Task: estimate the MACE-MPA-0 (machine-learned potential) result for SiGeN2O (#9).
Answer: energy of mixing from Ge2N2O and Si2N2O in the Cmc21 structure 0.964 meV/atom